DFT results

| Crystal | System | Theory | Remark | ¹¹⁵In quadrupolar coupling constant C_Q [MHz] |
|---|---|---|---|---|
| underdense amorphous InGaZnO₄ of density 5.53 g/cm³ | In atom (bonded to 6 O; 3.55 Å from the defect) at interstitial H (charge +1; as a hydroxyl; nearest metals Zn at 2.3 Å, Zn at 2.4 Å, In at 2.5 Å, Ga at 2.7 Å and Ga at 3.4 Å) | HSE06 on r2SCAN geometries | such values missed their lab check, which had only other elements; a learned potential made the glass | 169 |